Calculated properties

Formula & Case & Theory & Remark & Transition level above valence band of 4H-SiC (+2/+1) [eV] & Transition level above valence band of 4H-SiC (+1/0) [eV] & Transition level above valence band of 4H-SiC (0/-1) [eV] \\
\hline
a Si vacancy near the interface of SiO2 on 4H-SiC(11-20) & 6.8 Å into the 4H-SiC from interface 2, at a site bonded to 4 C & TASK & one site in one model; the defect moves or rebonds away from this site; the same calculation in HSE06 missed its lab check & 1.08 & 1.85 & 0.94 \\